Calculated properties

- fcc Cu Σ5(310)[001] symmetric tilt grain boundary with substitutional Sc, 1 Sc atom per 0.20 nm² of GB, loaded normal to the GB at 0 K, lateral dimensions fixed, 40-site bicrystal, minimum width 3.6 Å, GB spacing 12 Å, strain relative to the clean bicrystal length, tension positive: r²SCAN axial stress at an applied strain of 18% 17.6 GPa, axial stress at an applied strain of 21% 18.5 GPa, axial stress at an applied strain of 22.5% 18.7 GPa